DFT results

Within HSE06 on r2SCAN geometries, substitutional W on the Si site at the Si-core vacancy-type Frank partial in SiC in #186 (4H polytype, b = 1/4[0001], ξ along ⟨11-20⟩, faulted (0001) plane, lowest-energy core among those searched, 12.3 Å line length per defect) (remark: the same calculation in r2SCAN missed its lab check in Si) is found to have a binding energy to the dislocation (positive = attractive) for a mid-gap Fermi level, charge state 0 at the core and +1 in the bulk of 1.70 eV, a defect–dislocation binding energy for q = +2, positive for attraction of 1.25 eV, a defect–dislocation binding energy for q = +1, positive for attraction of 1.49 eV and a defect–dislocation binding energy for q = 0, positive for attraction of 1.82 eV.